{"compound": "Zr2CoRh", "space_group": "Pmc21", "method": "DFT (r2SCAN)", "principal EFG component Vzz at the Co site [×10²¹ V/m²]": 2.37, "EFG asymmetry parameter η at the Co site": 0.55, "magnitude of the Co quadrupole coupling constant [MHz]": 24.1, "maximum cobalt nuclear quadrupole resonance (NQR) frequency [MHz]": 5.00, "principal EFG component Vzz at the Rh site [×10²¹ V/m²]": -7.17, "EFG asymmetry parameter η at the Rh site": 0.36}
{"compound": "La₂PtGa₁₀", "space_group": "I4/mmm", "method": "DFT (r2SCAN)", "principal EFG component Vzz at the La site [×10²¹ V/m²]": 3.80, "EFG asymmetry parameter η at the La site": 0.00, "magnitude of the La quadrupole coupling constant [MHz]": 19.0, "maximum lanthanum nuclear quadrupole resonance (NQR) frequency [MHz]": 4.06}
{"compound": "Zr6MnTe2", "space_group": "P-62m", "method": "DFT (r2SCAN)", "principal EFG component Vzz at the Mn site [×10²¹ V/m²]": 0.19, "EFG asymmetry parameter η at the Mn site": 0.00, "magnitude of the Mn quadrupole coupling constant [MHz]": 1.48, "maximum manganese nuclear quadrupole resonance (NQR) frequency [MHz]": 0.444, "principal EFG component Vzz at the Te site [×10²¹ V/m²]": -5.21, "EFG asymmetry parameter η at the Te site": 0.00}
{"compound": "SrLaAuSe2S", "space_group": "Cmcm", "method": "r²SCAN+rVV10", "principal EFG component Vzz at the Sr site [×10²¹ V/m²]": -2.74, "EFG asymmetry parameter η at the Sr site": 0.35, "magnitude of the Sr quadrupole coupling constant [MHz]": 20.2, "maximum strontium nuclear quadrupole resonance (NQR) frequency [MHz]": 3.33, "principal EFG component Vzz at the La site [×10²¹ V/m²]": 2.34, "EFG asymmetry parameter η at the La site": 0.94}
{"compound": "Cs₂Sb₂OF₁₀", "space_group": "P2/c", "method": "DFT (r2SCAN)", "principal EFG component Vzz at the Cs site [×10²¹ V/m²]": 3.34, "EFG asymmetry parameter η at the Cs site": 0.95, "magnitude of the Cs quadrupole coupling constant [MHz]": 0.277, "maximum cesium nuclear quadrupole resonance (NQR) frequency [MHz]": 0.054, "principal EFG component Vzz at the Sb site [×10²¹ V/m²]": -6.23, "EFG asymmetry parameter η at the Sb site": 0.48}
{"compound": "Sc4GeSiC", "space_group": "Cmcm", "method": "DFT (r2SCAN)", "principal EFG component Vzz at the Ge site [×10²¹ V/m²]": -5.33, "EFG asymmetry parameter η at the Ge site": 0.00, "magnitude of the Ge quadrupole coupling constant [MHz]": 25.3, "maximum germanium nuclear quadrupole resonance (NQR) frequency [MHz]": 4.21, "principal EFG component Vzz at the Si site [×10²¹ V/m²]": -2.11, "EFG asymmetry parameter η at the Si site": 0.00}
{"compound": "K₃Ag₃ZnF₈", "space_group": "R3̄m", "method": "DFT (r2SCAN)", "principal EFG component Vzz at the Zn site [×10²¹ V/m²]": 0.55, "EFG asymmetry parameter η at the Zn site": 0.00, "magnitude of the Zn quadrupole coupling constant [MHz]": 1.62, "maximum zinc nuclear quadrupole resonance (NQR) frequency [MHz]": 0.486}
{"compound": "RhAu₂Zn₄", "space_group": "I4/mmm", "method": "DFT (r2SCAN)", "principal EFG component Vzz at the Zn site [×10²¹ V/m²]": 5.41, "EFG asymmetry parameter η at the Zn site": 0.70, "magnitude of the Zn quadrupole coupling constant [MHz]": 16.0, "maximum zinc nuclear quadrupole resonance (NQR) frequency [MHz]": 4.44}